Calculated properties

Formula, Symmetry, Case, Functional, Calculated band gap [eV]
Pt3Cu2, "P4/m, #83", "(110) surface plane, slab thickness = 8.6 Å", hybrid DFT (HSE06), 0.00
Mg3BeTe4, "P-43m, #215", -, GW (G0W0@PBE), 3.51
Rb2NiS2, Immm, "(100) surface, 10.3 Å film", HISS, 0.86
W2GeSi3, P21/m, "(100) surface, 9.1 Å film", DFT (PBEsol), 0.00
Hf2NbIr9, "P-3m1, #164", -, AM05, 0.00
La2Sc, "R32, #155", "(10-10) surface plane, slab thickness = 7.1 Å", hybrid DFT (HSE06), 0.00
WInO4, "C2/m, #12", -, hybrid DFT (HSE06), 1.87
Pt3PdNi4, "P4mm, #99", "(110) surface plane, slab thickness = 9.5 Å", hybrid DFT (HSE06), 0.00
Nb2S, P4/nmm, -, DFT (r2SCAN), 0.00
TiVO4, "I4_1md, #109", "(110) surface plane, slab thickness = 11.4 Å", HISS, 2.32
ordered Ba0.75Sr0.25Se0.75Te0.25, "Pmmm, #47", -, WC, 1.71
Ta3O7F, "Cmmm, #65", -, hybrid DFT (HSE06), 3.79